DFT (LDA) gives a slab cut parallel to the (11-20) plane of tungsten mononitride (WN) (about 7 Å thick, with Mo for the outermost W) a D(E) averaged from about 0.2 eV below to about 0.2 eV above EF of 0.572 states/eV per atom.

r²SCAN+D3(BJ) gives Ge substituting for Ga (site 2 of 4) in Ga4TeSe2S [P3m1] (1 in 16) a substitution energy of 1.8 eV.

PBEsol+D3(BJ) gives O substituting for P in Al2NP [Cm] (under -2.25% of biaxial strain in the (10-10) plane (on the ordered crystal's own axes), 1 in 8) a computed HOMO-LUMO gap of 0.000 eV.

HSE06@PBE predicts that a 2D form of PAsO4 [Pnma] (2 layers) has a computed minimum direct band gap of 6.130 eV.

DFT-PBEsol gives Cd4SSeTe2 [R3m] an elastic constant C44 of 12.55 GPa, a Poisson's ratio (Voigt–Reuss–Hill average) of 0.361, a speed of sound (longitudinal, polycrystalline) of 3.446 km/s, a speed of sound (shear waves, polycrystal) of 1.609 km/s and an elastic Debye temperature θD of 173.1 K.

DFT-PBEsol gives B2NP [P3m1] a computed HOMO-LUMO gap of 0.120 eV.

PW91 predicts that ScIn2Al2GaN6 [Cm] has a direction-averaged hole mass mh (harmonic mean) of 0.976 mₑ.

DFT-PBE gives a neutral Si-on-Se antisite in a sheet of HgSiCSe (under +1.5% of biaxial strain in its plane, 36-atom cell, from the pure elements) an energy of formation of 0.6 eV.